Relaxed structures from a DFT study of the aqueous cleavage of the Si-N bond of SiCl(OH)2-NHSiH3 (a cluster model of nitride with leftover Cl) by two HF; 3 further explicit waters, its parts already together

They can include metastable forms and fragments. Learned potentials proposed many of the starting structures.

The reactants' complex (1 Cl, 2 F, 14 H, 1 N, 5 O and 2 Si atoms, singlet), relaxed in B3LYP-D4 in a continuum of water:
25
pbc="F F F"
O 0.346 -1.089 -0.099
Si -1.136 -0.616 -0.607
O -1.643 0.81 -0.024
Cl -0.882 -0.407 -2.672
N -2.267 -1.816 -0.218
Si -1.981 -3.473 0.234
F 0.882 -0.663 2.412
F 1.575 1.523 2.457
O -0.341 3.069 -0.827
O 2.543 0.188 -1.149
O 1.986 2.309 0.153
H 0.549 -0.99 0.872
H -1.21 1.648 -0.324
H -0.682 3.903 -0.462
H -1.308 -3.573 1.553
H -3.3 -4.143 0.302
H -1.122 -4.161 -0.763
H 1.211 0.371 2.45
H -3.251 -1.556 -0.314
H 1.115 2.639 -0.23
H -0.34 3.189 -1.791
H 3.369 -0.23 -0.86
H 1.818 -0.402 -0.832
H 1.81 2.003 1.125
H 2.258 1.468 -0.386

The products' complex (1 Cl, 2 F, 14 H, 1 N, 5 O and 2 Si atoms, singlet), relaxed in B3LYP-D4 in a continuum of water:
25
pbc="F F F"
O -0.583 2.058 -1.647
Si -0.166 0.693 -2.484
O -0.505 -0.828 -1.931
Cl -2.392 0.727 -3.454
N -0.327 -1.005 0.941
Si -1.608 -2.018 1.736
F 0.385 0.856 -3.997
F 1.369 0.665 -1.832
O -0.277 1.832 1.136
O 2.442 1.264 0.71
O 2.376 -1.304 1.686
H -1.476 2.384 -1.844
H -1.384 -1.156 -2.18
H 0.651 -1.256 1.235
H -1.466 -1.799 3.187
H -1.332 -3.414 1.345
H -2.899 -1.532 1.214
H -0.352 -1.078 -0.099
H 1.578 1.574 1.056
H 2.886 -1.882 1.099
H -0.458 2.055 0.196
H -0.425 0.017 1.145
H 2.242 1.093 -0.229
H -0.813 2.439 1.668
H 2.533 -0.386 1.345

An intermediate (1 Cl, 2 F, 14 H, 1 N, 5 O and 2 Si atoms, singlet), relaxed in B3LYP-D4 in a continuum of water:
25
pbc="F F F"
O 0.951 -0.596 1.039
Si 0.589 -0.687 -0.606
O -1.05 -0.608 -0.962
Cl 0.284 -3.025 -0.316
N 1.782 -0.988 -1.795
Si 2.715 0.183 -2.671
F 0.783 1.01 -0.753
F -2.706 -0.089 2.612
O -0.41 1.033 2.517
O -0.38 2.935 0.827
O -2.833 -1.554 0.76
H 0.99 -1.462 1.474
H -1.353 0.283 -1.202
H 1.973 -1.963 -2.013
H 3.611 -0.581 -3.577
H 3.556 1.029 -1.787
H 1.878 1.089 -3.498
H 0.01 2.399 0.104
H -2.766 -0.774 1.776
H 0.161 0.37 1.988
H -1.328 0.623 2.587
H -1.252 3.212 0.502
H -0.477 1.861 1.901
H -2.165 -1.247 0.079
H -2.563 -2.452 1.014

An intermediate (1 Cl, 2 F, 14 H, 1 N, 5 O and 2 Si atoms, singlet), relaxed in B3LYP-D4 in a continuum of water:
25
pbc="F F F"
O -2.13 -0.085 -1.884
Si -0.829 0.852 -1.5
O -0.731 1.802 -0.143
Cl -1.701 2.629 -2.705
N -0.089 -0.61 -0.543
Si -0.121 -2.241 -1.321
F 0.263 0.321 3.58
F 0.458 0.855 -2.498
O 1.199 1.622 1.805
O 2.7 -0.039 0.243
O -1.428 -1.101 1.944
H -2.807 0.327 -2.441
H -1.051 2.712 -0.25
H -0.589 -0.702 0.372
H -1.428 -2.855 -1.03
H 0.974 -3.022 -0.705
H 0.107 -2.079 -2.769
H 0.474 1.761 1.148
H 3.199 -0.764 0.65
H -2.31 -0.701 1.984
H -0.899 -0.614 2.612
H 0.891 -0.385 -0.288
H 3.311 0.367 -0.393
H 0.686 0.892 2.814
H 1.85 1.059 1.317

The reactants' complex (1 Cl, 2 F, 14 H, 1 N, 5 O and 2 Si atoms, singlet), relaxed in B3LYP-D4 in a continuum of water:
25
pbc="F F F"
O 0.472 0.785 -1.908
Si 1.424 0.728 -0.593
O 1.378 -0.699 0.214
Cl 3.347 0.789 -1.388
N 1.099 2.005 0.477
Si 0.331 3.546 0.225
F -1.421 -3.303 -1.053
F -2.111 0.724 -1.344
O -2.342 -1.082 0.178
O -0.471 -0.789 2.161
O 0.965 -3.006 -1.138
H -0.507 0.778 -1.763
H 0.74 -0.76 0.977
H 1.467 1.866 1.422
H 0.08 3.704 -1.225
H 1.207 4.644 0.707
H -0.957 3.636 0.959
H -0.397 -3.199 -1.083
H -2.218 -0.084 -0.659
H -1.714 -0.958 0.934
H -2.051 -1.91 -0.27
H -0.43 -1.521 2.798
H -0.516 0.02 2.697
H 1.186 -2.184 -0.627
H 1.44 -3.731 -0.701
